Calculated properties

With r²SCAN+rVV10, we obtain for TlHgF3 (space group Pnma) a net magnetic moment of 0.00 μB per atom. Calculations on Cs2YIO6 (space group Fm-3m) with r²SCAN+rVV10 yield a density of 6.31 g/cm³ and a cohesive energy of 4.25 eV/atom.